DFT results

Sc2InN3 (Immm); PET-OMAD-S (machine-learned potential); formation energy: -1.30 eV per atom
RuO2 (ruthenium oxide) (P4_2/mnm), +2.4% biaxial strain in the (001) plane; DFT (r2SCAN); lattice constant a: 4.590 Å; lattice constant c: 3.058 Å; density: 6.860 g/cm³; mean distance to the nearest neighbour: 1.968 Å; shortest distance from O to its first shell of neighbours: 1.968 Å; longest distance from O to its first shell of neighbours: 1.993 Å [expt.: unstrained RuO2 (C4 (rutile) type, P42/mnm): a = 4.52, c = 3.12 Å; unstrained RuO2 (rutile, P42/mnm): density = 6.97 g/cm³]
AlTaO4 (aluminum tantalum oxide) (Cmmm), at 9 GPa; PET-OMAD-S (machine-learned potential); lowest optical phonon at the zone centre (negative if imaginary): 92.55 cm⁻¹
B1 MgTe, -1% uniaxial strain along [111]; PET-OMAD-S+D3(BJ) (machine-learned potential); energy relative to the unstrained cell: 0.531 meV/atom; uniaxial stress, positive in tension: -0.702 GPa